Calculated properties

crystal, space group, system, method, remark, result
δ′-NbN, P63/mmc, "(10-10) surface, 10.3 Å film", DFT (PBE), -, E_surf 2.2 J/m2
CdI2-type MgI2, -, "two-dimensional crystal, layer count 1", r2SCAN+D3(BJ), -, CBM depth below vacuum 2.5 eV
In1 S1, -, two-dimensional crystal, HSE06 hybrid DFT, -, ionization energy 6.9 eV
ScInAl2O6, R3, -, DFT-LDA, -, V/N 10 A^3/atom
C5 Hf1 Ta2 V2(010) slab, "Imm2, orthorhombic", d_slab = 8.8 Å, DFT (PBEsol), -, computed bandgap 0.0 eV
Mo1 S3 Se3 W2, "Cm, monoclinic", "two-dimensional crystal, layer count 1", DFT-LDA, doubtful, CBM depth below vacuum 3.8 eV
As2 Eu1 Rh2, "I4/mmm, tetragonal", -, SevenNet-l3i5 (machine-learned potential), -, ΔEf -0.8 eV atom⁻¹
Al1 In1 P2, "P-4m2, tetragonal", "neutral vacancy on the P sublattice, supercell size: 32 atoms", RPBE, doubtful, total spin magnetic moment of the cell 1 μB